HSE06 hybrid DFT gives Ba2CuAuO4 [P4/mmm] (-3% biaxial strain in the (100) plane) (remark: doubtful: the cells may be in different spin or electronic states, so their differences needn't come from the stated change) a net magnetic moment μ of 0.05 Bohr magnetons per atom.

DFT (PBEsol) predicts that AgScMnCl₆ [P312] has a net magnetic moment μ of 0.56 Bohr magnetons per atom.

DFT (PBEsol) gives Co2Ni3Ag [P4/mmm] a net magnetic moment μ of 0.87 Bohr magnetons per atom.

DFT-LDA predicts that Y₂Mn₃FeAl₄C₂ [Fmmm] has a net magnetic moment μ of 0.16 Bohr magnetons per atom.

optB88-vdW predicts that L10 MnNi has a net magnetic moment μ of 0.00 Bohr magnetons per atom.

r2SCAN meta-GGA gives LaEuPo₂ [P4/mmm] a net magnetic moment μ of 1.76 Bohr magnetons per atom.

DFT-LDA predicts that Heusler TiCo₂Al (+2% uniaxial strain along [110], other dimensions held) has a net magnetic moment μ of 0.19 Bohr magnetons per atom. Measurements on unstrained TiCo2Al (Fm-3m) find a saturation moment per atom of 0.177 μB (at 4.2 or 5 K).

HSE06 hybrid DFT predicts that AgErTe₂ [R3̄m] has a net magnetic moment μ of 0.75 Bohr magnetons per atom.

r2SCAN meta-GGA gives MgGdCu₂ [Fm3̄m] a net magnetic moment μ of 1.93 Bohr magnetons per atom.

DFT-LDA gives BaSrFeTaO₆ [F4̄3m] (remark: not the ground state) a net magnetic moment μ of 0.46 Bohr magnetons per atom.

LDA+U predicts that Nd₃SrN [Pm3̄m] has a net magnetic moment μ of 2.08 Bohr magnetons per atom.

PBEsol+SOC predicts that Nb₂Mn₃Si [R3̄m] has a net magnetic moment μ of 0.49 Bohr magnetons per atom.